Calculated properties

Cl₆K₂NaY [R3̄] by WC (remark: doubtful: the cell and its end members may not have kept one structure) -> mixing energy relative to K₃YCl₆ and Na₃YCl₆ in the R3̄ structure -6.967 meV per atom
Cl₂KTl [R3̄m] by DFT-HSE06 -> theoretical maximum gap around the Fermi energy 4.680 eV, theoretical HOMO-LUMO gap 4.680 eV